First-principles data

Crystal, Space group, Theory, Calculated band gap Eg [eV], experiment
TiSi2O6, C2/c, DD-r2SCANH, 6.82, -
FeOCl-type titanium(III) oxychloride, Pmmn, hybrid DFT (HSE06), 2.30, band gap = 1.8 eV
In29Ir3O48, R-3, hybrid DFT (HSE06), 1.14, -
Cu₂SiSe₃, Cc, hybrid DFT (HSE06), 1.45, -
ZnBe₃Te₄, Pmn2₁, hybrid DFT (HSE06), 2.60, -
La₂WO₆, Ccce, hybrid DFT (HSE06), 4.58, -
GaSI, Pca2₁, HSE06+D3, 3.26, -
InGa₂P₃, Cc, hybrid DFT (HSE06), 2.19, -